PBEsol+D3(BJ) predicts that P (space group No. 64) has a density of states within about 0.4 eV of the Fermi energy of 0.089 states/eV per atom.
LDA predicts that IrSe2 (space group No. 205) has a density of states within about 0.4 eV of the Fermi energy of 0.697 states/eV per atom.
r2SCAN gives a neutral Se_i center in Rh2CuSe4 (space group No. 141) (periodic cell with 28 atoms) a density of states within about 0.4 eV of the Fermi energy of 0.390 states/eV per atom.
LDA predicts that C substituting for O in Hf6O (space group P-31c) (25% C) has a density of states within about 0.4 eV of the Fermi energy of 0.657 states/eV per atom.
PBE+D3(BJ) gives a neutral S-on-Se antisite in Pt3SeS5 (space group P3m1) (36-atom cell) a density of states within about 0.4 eV of the Fermi energy of 0.141 states/eV per atom.
r2SCAN predicts that GaCu3 (space group No. 194) (remark: doubtful) has a density of states within about 0.4 eV of the Fermi energy of 0.253 states/eV per atom.
PBEsol predicts that a Cd_Ca center in Cu6Ca2P5 (space group No. 69) (site fraction 1/4) (remark: doubtful: it relaxed to a cell whose proportions differ from the given one's by over 8%) has a density of states within about 0.4 eV of the Fermi energy of 0.249 states/eV per atom.
PBE predicts that a neutral v_Ta center in SnTaS2 (space group No. 194) (periodic cell with 32 atoms) (remark: doubtful: the k-mesh, or the interpolation on it, may be too coarse) has a density of states within about 0.4 eV of the Fermi energy of 0.354 states/eV per atom.
LDA gives a Hf_Ti center in Heusler InNi2Ti (25% Hf-doped) a density of states within about 0.4 eV of the Fermi energy of 0.765 states/eV per atom.
PBEsol gives TaBaO3 (space group No. 221) a density of states within about 0.4 eV of the Fermi energy of 0.232 states/eV per atom, a GH of 97.52 GPa, a Hill-averaged Young's modulus of 251.0 GPa, an elastic constant C11 of 378.7 GPa, an elastic constant C12 of 105.1 GPa and an elastic constant C44 of 77.54 GPa.
PBE gives AlNbTiC (space group No. 164) a density of states within about 0.4 eV of the Fermi energy of 0.349 states/eV per atom.
PBEsol gives a Nb_W center in W (6.25% Nb-doped) (remark: doubtful: the k-mesh, or the interpolation on it, may be too coarse) a density of states within about 0.4 eV of the Fermi energy of 0.448 states/eV per atom.